Calculated properties

Calculations on cleavage through a sheet of Y on Rh sites in the (111) plane of Rh (Fm-3m) (4.0 Y atoms/nm² (1 per 4 primitive surface cells), charge-neutral supercell, cleaved between atomic layers 2.19 Å apart) with RPBE on rescaled r2SCAN geometries (remark: not checked against measurements; may be of another magnetic state) yield a change in the rigid work of separation per Y atom (from the pure crystal's) of -0.57 eV, a peak traction (in rigid separation, estimated at r2SCAN's peak opening) of 24.9 GPa and a relative change in the peak traction (from the pure crystal's, estimated at r2SCAN's peak opening) of -16.5 %.